Within DD-PBE0 on HSE06 geometries, an In_Hf-Ta_Hf pair in baddeleyite-type HfO₂ (charge +1, spin 1/2, about C1 symmetry, nucleus: Ta with 7 O at 1.93 to 2.25 Å, part of the defect, 3.71 Å from the atom with the most spin) (remark: transition-metal guests' couplings missed their lab check; the isotropic part lacks core polarization) is found to have an axial ¹⁸¹Ta hyperfine coupling b (A∥ = a + 2b) of 0.31 MHz.
Within transition-state theory on HSE06-D3(BJ)//r2SCAN+rVV10 with a CCSD(T) cluster correction, the etch step (*O)2SiF2 + HF(g) + HF(g) → (*O)SiF3 + *OH + HF(g) (HF breaking the Si-O back bond, with a second HF as the proton's relay; once the site has reacted with 1 HF) on α-quartz SiO2(10-10) with 7.6 vicinal silanols per nm² (1.31 nm² cell) (remark: r2SCAN+rVV10 missed its lab check on barriers; a higher saddle may lie on the way) is found to have a log10 of the rate constant of crossing the barrier in s⁻¹ (from the adsorbed state, 25 °C) of -22.7, a log10 of the rate constant of crossing the barrier in s⁻¹ (from the adsorbed state, 250 °C) of -8.4 and a log10 of the rate constant of crossing the barrier in s⁻¹ (from the adsorbed state, 600 °C) of -0.8.
A C atom (in a molecule with no bond to the surface; bonded to H and 2 C; one of 5 alike) of intact adsorbed PhSH on Ru(0001), with a full layer of H in fcc hollows (coverage 0.99 per nm²) was studied in r2SCAN ΔSCF on r2SCAN+rVV10 geometries (remark: not checked against measurements), where its initial-state part of the C 1s shift (relative to C bonded to H and 2 C in gaseous PhSH, a mean over 5 such atoms, after adding the adsorbate-free surface's work function) equals 0.63 eV.